DFT results

| crystal | system | functional | remark | result |
|---|---|---|---|---|
| m-HfO<sub>2</sub> (010) slab in vacuum (P21/c, 6 cation layers) | 2 × (O → NH) per face per cell, cell area 26 Å² | HSE06 on r²SCAN+rVV10 geometries | not checked against measurements; sensitive to the arrangement of H; the k-mesh can miss a band edge | ionisation energy (mean of both faces) 6.41 eV; electron affinity (mean of both faces) 1.16 eV; theoretical band gap (counting any surface states) 5.25 eV |
| m-Hf<sub>0.5</sub>Zr<sub>0.5</sub>O<sub>2</sub> (001) slab in vacuum (P21/c, 6 cation layers) | Hf and Zr on alternating planes, each surface covered with 1 HCl per 27 Å² cell | r²SCAN+rVV10 | the same calculation in HSE06 missed its lab check; sensitive to the arrangement of H; the k-mesh can miss a band edge | ionisation energy (from the bulk band edge, face with the higher vacuum level) 8.13 eV; ionisation energy (from the bulk band edge, face with the lower vacuum level) 7.45 eV |
| freestanding ZrO<sub>2</sub> membrane with (110) faces and 8 cation layers, derived from the polar oIII polymorph (Pca2_1) | in-plane variable-cell relaxation, area A taken as cut, bare surfaces, polar axis ∥ [001] | r²SCAN+rVV10 | not checked against measurements; the k-mesh can miss a band edge | ionisation energy (mean of both faces) 5.93 eV; electron affinity (mean of both faces) 1.89 eV; theoretical band gap (counting any surface states) 4.04 eV |